First-principles data

Compound	Symmetry	Case	Theory	Remark	Result
Pt2Si	I4/mmm	+2% uniaxial strain along [110], other dimensions held	r²SCAN	-	DOS within ~0.2 eV of EF 0.261 states/eV per atom; ⟨vF⟩ 10.27 10⁵ m/s; strain-induced change in total energy 8.256 meV atom⁻¹; uniaxial stress σ (positive in tension) 8.181 GPa
Sn2Cr3Te8	C2/m	-	M06-SX	-	calculated energy band gap 0.00 eV
GeBi2S2Te2	Pmm2	at 1 GPa	OFR2	doubtful: the gap is so narrow that the bands may be crossed or inverted	calculated smallest direct gap 0.056 eV
GaInP2	R3m	38% unlike-species pairs, R3m ordering	PET-MAD-S 1.6+D3(BJ) (machine-learned potential)	-	configurational energy relative to the ordered R3m structure containing 25% unlike pairs 1.044 meV atom⁻¹